Computed values

β-gallium sesquioxide, indium at the gallium position complexed with an oxygen vacancy (InGa–VO), charge +1, spin 1/2, on the Ga site with 4 O at a mean 1.84 Å and the O site with 3 Ga at a mean 1.91 Å, about Cs symmetry, nucleus: O with 4 Ga at 1.92 to 2.08 Å, 3.99 Å from the atom with the most spin by PBEsol on HSE06 geometries (remark: this charge is never the stable one; the sign means little, as η is near 1) => quadrupole coupling eQVzz/h of ¹⁷O -2.36 MHz
the reaction COH* → CO* + H* on Al-terminated NiAl(100) by harmonic transition-state theory on r²SCAN+rVV10//rev-vdW-DF2 (remark: the same calculation in rev-vdW-DF2 missed its lab check on barriers; only an estimate, as no saddle converged) => log10 of the forward rate constant in s⁻¹ (200 °C) 5.5, log10 of the forward rate constant in s⁻¹ (300 °C) 6.6, log10 of the forward rate constant in s⁻¹ (400 °C) 7.4, log10 of the backward rate constant in s⁻¹ (300 °C, per site at unit coverages) -6.4
baddeleyite-type hafnium(IV) oxide, lutetium at the hafnium position complexed with tin at the hafnium position (LuHf–SnHf), charge 0, spin 1/2, about C1 symmetry, nucleus: O with 3 Hf at 2.15 to 2.21 Å and 1 O at 2.24 Å, with the most spin by r²SCAN on HSE06 geometries => quadrupole coupling eQVzz/h of ¹⁷O -8.26 MHz, net spin on the atom (in its Voronoi cell) 0.519 electrons
N(SiH3)3/bare Pd(111), coverage 0.95 per nm², reacted: split into Si3NH6 (on Pd) and 3 × H (on Pd), 3 Si-H bonds opened by rev-vdW-DF2 (remark: the same calculation in r2SCAN+rVV10 missed its lab check) => reactive adsorption energy from the gas (negative if exothermic) -5.49 eV
the aqueous reaction H3PO4 + Ge(OH)2(OGeH3)2 → P(O)(OH)2(OGe(OH)2(OGeH3)) + GeH3(OH), undissociated molecules at 1 mol/L in pure water, no explicit solvent by r²SCAN-D4/SMD//B3LYP-D4 (remark: checked against only a few measurements) => Gibbs energy of reaction at 25 °C -1.3 kJ/mol
gaseous InCl2(hmds), name: (bis(trimethylsilyl)amido)dichloroindium by binary-encounter-Bethe (BEB) theory on Hartree-Fock orbitals with an ωB97M-V threshold (remark: not checked against measurements) => electron-impact ionization rate coefficient (Maxwellian electrons, kT = 2 eV) 5.6e-16 m³/s, electron-impact ionization rate coefficient (Maxwellian electrons, kT = 3 eV) 5.2e-15 m³/s, electron-impact ionization rate coefficient (Maxwellian electrons, kT = 5 eV) 3.8e-14 m³/s, electron-impact ionization rate coefficient (Maxwellian electrons, kT = 10 eV) 2.2e-13 m³/s
amorphous In-Ga oxide (In:Ga = 2:1), O atom (bonded to 3 In and 1 Ga; 2.74 Å from the defect) at an O vacancy (charge 0; the missing O was bonded to 3 In and 1 Ga; nearest metals In at 2.0 Å, In at 2.1 Å, In at 2.1 Å, Ga at 2.3 Å and Ga at 4.0 Å) by DFT-r2SCAN (remark: not checked against measurements; a learned potential made the glass; it may ionize in a larger cell; with the core hole its sign may differ) => initial-state O 1s binding-energy shift (relative to its element's mean in the defect-free film) 0.43 eV, initial-state O 1s binding-energy shift (relative to the same atom without the defect) 0.16 eV
amorphous In-Ga-Zn oxide (In:Ga:Zn = 1:1:2), O atom (bonded to 1 In, 2 Ga and 1 Zn; to 2 Ga and 1 Zn without the defect; 2.90 Å from the defect) at interstitial H (charge +1; as a hydroxyl; nearest metals Zn at 2.4 Å, Zn at 2.4 Å, Zn at 2.5 Å, In at 2.7 Å and Zn at 2.8 Å) by HSE06 on r²SCAN geometries (remark: such values missed their lab check; a learned potential made the glass; includes a lasting rearrangement of the glass; the sign means little, as η is near 1) => quadrupole coupling C_Q of ¹⁷O -3.20 MHz